crystal  space group  case  functional  remark  electron affinity (EA) [eV]
Mg2Nb2O7  C2/m  (110) facet, top layer O, then O and Mg, from the bulk band edges  r²SCAN  -  4.09
AgHg2BS4  Pmn21  (100) facet, top layer AgBS2, then S, from the bulk band edges  HSE06  -  4.70
LiPrO2  P21/c  (102) facet, top layer PrO, then O, from the bulk band edges  HSE06  4f levels left out  0.08
NH4BPO4F  P213  (110) surface, ending in H over H, half a plane of N2O2, 3 H and NH2BPO2F, from the bulk band edges  r²SCAN  -  1.30
CuTi2O5  C2/c  (510) facet, top layer 3 O (out of Ti2O4), then 2 Cu, O, Ti2O2 (out of Ti2O4) and Ti2O4, from the bulk band edges  r²SCAN  -  5.61
Ba2LaBiO6  C2/m  (100) facet, top layer O, then 2 Ba, from the bulk band edges  r²SCAN  -  1.85
Sr2LaTa3O11  Immm  (100) facet, top layer Sr2LaTa3O11, then Sr2LaTa3O11, from the bulk band edges  r²SCAN  -  1.89
CrO  Cccm  (111) surface, ending in O over 2 Cr, from the bulk band edges  r2SCAN+U  -  2.98
GdAl22O34  P-1  (001) surface, ending in half a plane of GdO2 over 2 Al, from the bulk band edges  HSE06  -  1.90
PbTi2O6  C2/m  (001) surface, ending in O over Pb, from the bulk band edges  HSE06  -  5.68
BaCr2(P2O7)2  P-1  (001) facet, top layer O, then PO, from the bulk band edges  r2SCAN+U  -  5.54
Mn2SnS4  Cmmm  (110) facet, top layer a half layer of Mn, then 2 S, from the bulk band edges  r²SCAN  -  3.94
SrMgSi  Pnma  (001) facet, top layer Sr, then Si, from the bulk band edges  r²SCAN  -  1.87
CaZnO2  Pna21  (100) facet, top layer CaO, then Zn, from the bulk band edges  r²SCAN  -  1.93
AgAsSe2  R-3m  (10-14) facet, top layer AgAsSe2, then AgAsSe2, from the bulk band edges  HSE06  -  4.16
SrP7  P21/c  (001) surface, ending in P over P, P, P, P and P, from the bulk band edges  HSE06  -  4.07
Na6CoS4  P63mc  (10-10) surface, ending in Na over 2 Na, from the bulk band edges  r²SCAN  -  1.37
Ba2SnS3F2  Pnma  (011) facet, top layer Ba, then S, from the bulk band edges  r²SCAN  -  2.41
KGdW2O8  C2/c  (11-1) surface, ending in O over K, from the bulk band edges  HSE06  -  3.50
HgCd4S5  R3m  (01-120) surface, ending in HgCd4S5 over HgCd4S5, from the bulk band edges  r2SCAN+rVV10  -  5.14
SrMnGe  P4/nmm  (001) facet, top layer Sr, then Ge, from the bulk band edges  HSE06  -  1.73
MgNbF6  C2/m  (100) facet, top layer a half layer of F, then 2 F and MgNb, from the bulk band edges  HSE06  -  4.09
Ag2Cr2GeS6  C2/m  (010) facet, top layer GeS2, then AgCr, from the bulk band edges  HSE06  -  4.94
SrCo(CO3)2  P-1  (011) facet, top layer O, then O and C, from the bulk band edges  HSE06  -  1.73